First-principles data

With r²SCAN, we obtain for a Ga atom (bonded to 4 O; 3.94 Å from the defect) at an O vacancy (charge 0; the missing O was bonded to 1 In and 3 Ga; nearest metals Ga at 1.3 Å, In at 2.2 Å, Ga at 2.4 Å, Ga at 3.0 Å and In at 3.5 Å) in amorphous indium gallium oxide with an atomic In:Ga ratio of 1:5 (remark: not checked against measurements; a learned potential made the glass; with the core hole its sign may differ) a Ga 1s BE shift (initial state only) vs. mean Ga BE of the defect-free film of 0.21 eV and a defect-induced initial-state shift in the Ga 1s binding energy of the same atom of 0.05 eV. With transition-state theory on ωB97M-V//r2SCAN+rVV10, we obtain for bis(ethylcyclopentadienyl)ruthenium adsorbed on a full inhibitor layer of acetic acid (bound by AcOH + OH* → C2H3O2* + H2O; 4.5 per nm²) on hydroxylated m-ZrO₂(1̄11) with 4.5 bridging OH/nm² (in-plane cell area 1.33 nm²) (remark: not checked against measurements; with estimated vibrations) an Arrhenius activation energy for molecular desorption (250 °C) of 1.00 eV, a log10 k_des (k_des in s⁻¹) for desorption of the intact molecule at 150 °C of 6.3, a log10 k_des (k_des in s⁻¹) for desorption of the intact molecule at 250 °C of 8.6 and a log10 k_des (k_des in s⁻¹) for desorption of the intact molecule at 350 °C of 10.2.